When LaScS3 (Pnma, #62) ((010)-plane biaxial strain: -0.75%) is calculated with DFT (PBEsol), the lattice parameter a is 7.105 Å, the b is 9.571 Å, the unit-cell parameter c is 6.409 Å, the volumetric mass density is 4.268 g/cm3, the avg. NN distance rNN is 2.582 Å and the shortest La–neighbor distance in the first coordination shell is 2.833 Å.